ordered Al<sub>0.75</sub>Ga<sub>0.25</sub>P (space group P-43m)
functional: MS2
mixing energy relative to GaP and AlP in the F-43m structure: 0.340 meV atom⁻¹

ordered Al<sub>0.25</sub>Ga<sub>0.75</sub>P (space group P-43m)
functional: PBEsol+D3(BJ)
mixing energy relative to GaP and AlP in the F-43m structure: 2.307 meV atom⁻¹